Formula	Symmetry	Case	Theory	Result
NaO2Tl	R-3m, no. 166	neutral oxygen monovacancy (V_O), 28-atom simulation cell	DFT (PBEsol)	mean outward shift of the defect site's first shell of neighbours 0.055 Å; largest shift of a host atom 0.131 Å
N6Sc5Y	P2/m, no. 10	neutral yttrium antisite on the scandium site (Y_Sc) (site 1 of 3), 24-atom simulation cell	hybrid DFT (HSE06)	calculated widest gap near the Fermi level 0.912 eV; calculated gap between filled and empty levels 0.912 eV
barium orthostannate	-	slab cut parallel to the (001) plane, about 13 Å thick, with strontium in place of the outermost barium	DFT (LDA)	mean distance to the nearest neighbour 2.202 Å; distance from a replaced site to the nearest atom of the rest of the film 2.676 Å
ordered BiSbSe1.5Te1.5	Cm, no. 8	-	DFT (PBE)	shortest distance between two atoms 2.826 Å
Al4CoRu	R-3m, no. 166	-	DFT (PBEsol)	density of states within about 0.2 eV of the Fermi level 0.504 states/eV per atom
platinum digermanide (010)	Pnnm, no. 58	film 9.4 angstroms in thickness	rSCAN	density of states within about 0.2 eV of the Fermi level 0.540 states/eV per atom
sodium lutetium sulfide	R-3m, no. 166	potassium on the sodium site (K_Na), substituted fraction x = 1/7	r2SCAN+SOC	substitution energy 0.15 eV
I4PbSn	P2/m, no. 10	free-standing 2D crystal, 1 monolayer	PBE+D3(BJ)	ionization potential 5.94 eV
SiCO4	-	(010) film, about 8 Å thick (on the ordered crystal's own axes)	DFT (PBE)	lattice constant a 4.500 Å; lattice constant b 7.488 Å; mean distance to the nearest neighbour 1.413 Å; height between the outermost atoms 7.226 Å
MoReS4	Pmma, no. 51	neutral molybdenum antisite on the rhenium site (Mo_Re), 24-atom simulation cell	PBE+D3(BJ)	density of states within about 0.4 eV of the Fermi level 0.367 states/eV per atom
ReSTe	R3m	sheet, 2 layers	PBE+D3(BJ)	density of states within about 0.2 eV of the Fermi level 0.801 states/eV per atom
silicon carbide (100)	Ama2, no. 40	film 4.3 angstroms in thickness	optB86b-vdW	density of states within about 0.2 eV of the Fermi level 0.231 states/eV per atom